Simulation summary

Rb5AuO2S (space group P4/mmm) was studied in r2SCAN+rVV10, where its distance to the convex hull equals 20 meV/atom, its cohesive energy equals 3.01 eV per atom, its density equals 4.11 g cm⁻³ and its SOC-corrected formation energy equals -1.152 eV per atom.